Computed values

When Ti3ZrHf4O4 in Cm is calculated with MACE-MPA-0 (machine-learned potential), the transverse speed of sound in a polycrystal is 2.639 km/s and the elastic Debye temperature is 362.4 K. When CaSrB4C4 in I422 is calculated with DFT (r2SCAN), the transverse speed of sound in a polycrystal is 5.544 km/s and the elastic Debye temperature is 812.9 K. When ZnLi5Cu8 in C2/m is calculated with PET-MAD-S 1.6 (machine-learned potential), the transverse speed of sound in a polycrystal is 2.235 km/s and the elastic Debye temperature is 325.7 K. When Sn2Mg2GeO8 in C2/m is calculated with DFT-PBEsol, the transverse speed of sound in a polycrystal is 2.858 km/s and the elastic Debye temperature is 418.3 K. When FeRuCo4Ga8 in P4/mmm is calculated with PET-OMat-S (machine-learned potential), the transverse speed of sound in a polycrystal is 2.946 km/s and the elastic Debye temperature is 408.8 K. When V3Nb3C4 in Amm2 is calculated with DFT (r2SCAN), the transverse speed of sound in a polycrystal is 4.224 km/s and the elastic Debye temperature is 633.7 K. We ran PET-OMat-S (machine-learned potential) on Mo8IrRuPt4Ni2 in Imm2 and found that its transverse speed of sound in a polycrystal is 2.606 km/s and its elastic Debye temperature is 354.6 K. We ran DFT-PBEsol on K2HfH4F2 in Amm2 and found that its transverse speed of sound in a polycrystal is 2.556 km/s and its elastic Debye temperature is 364.1 K. We ran PET-MAD-S 1.6+D3(BJ) (machine-learned potential) on Cu2NaKS2 in Imm2 and found that its transverse speed of sound in a polycrystal is 2.849 km/s and its elastic Debye temperature is 351.1 K. We ran DFT-PBEsol on Rb4Cs4Te3Se in I4mm and found that its transverse speed of sound in a polycrystal is 1.196 km/s and its elastic Debye temperature is 107.6 K. We ran MACE-MPA-0 (machine-learned potential) on Ca3SrO12 in C2 and found that its transverse speed of sound in a polycrystal is 2.910 km/s and its elastic Debye temperature is 412.4 K. We ran PET-MAD-S 1.6+D3(BJ) (machine-learned potential) on CaSr5SeTe5 in Cm and found that its transverse speed of sound in a polycrystal is 2.249 km/s and its elastic Debye temperature is 227.5 K. When CoFe8 in I4/mmm is calculated with DFT-PBEsol, the transverse speed of sound in a polycrystal is 3.434 km/s and the elastic Debye temperature is 514.2 K. We ran SevenNet-l3i5 (machine-learned potential) on Ni9PtFeMn in Amm2 and found that its transverse speed of sound in a polycrystal is 2.704 km/s and its elastic Debye temperature is 402.0 K. When PtK2I2Br2 in Cmmm is calculated with MACE-MPA-0+D3(BJ) (machine-learned potential), the transverse speed of sound in a polycrystal is 1.296 km/s and the elastic Debye temperature is 129.0 K. We ran PET-OMat-S (machine-learned potential) on Fe3Ni2Pd3 in Cmmm and found that its transverse speed of sound in a polycrystal is 2.733 km/s and its elastic Debye temperature is 385.2 K. We ran DFT-PBEsol on ZrCaAsPO8 in Cm and found that its transverse speed of sound in a polycrystal is 3.136 km/s and its elastic Debye temperature is 433.4 K. We ran DFT-PBEsol on NbMnZn2O6 in P1 and found that its transverse speed of sound in a polycrystal is 3.426 km/s and its elastic Debye temperature is 519.9 K. We ran PBEsol+D3(BJ) on ZnP2 in Pna21 and found that its transverse speed of sound in a polycrystal is 3.471 km/s and its elastic Debye temperature is 433.1 K. In the lab, ZnP2 (α, P41212) shows a Debye temperature of 465 K. We ran PET-OMAD-S (machine-learned potential) on HfZr3Si8 in Cm and found that its transverse speed of sound in a polycrystal is 4.013 km/s and its elastic Debye temperature is 521.6 K. We ran PET-OMAD-S (machine-learned potential) on Ta2NbTi5C6 in Amm2 and found that its transverse speed of sound in a polycrystal is 4.051 km/s and its elastic Debye temperature is 592.8 K. We ran PET-OMat-S (machine-learned potential) on Cu2Ca2SrBaN2 in Amm2 and found that its transverse speed of sound in a polycrystal is 2.459 km/s and its elastic Debye temperature is 286.4 K. We ran SevenNet-0 (machine-learned potential) on Ni12Co3Fe in Amm2 and found that its transverse speed of sound in a polycrystal is 2.804 km/s and its elastic Debye temperature is 422.9 K. When GaZnMgPN4 in Pc is calculated with hybrid DFT (HSE06), the transverse speed of sound in a polycrystal is 4.631 km/s and the elastic Debye temperature is 694.2 K.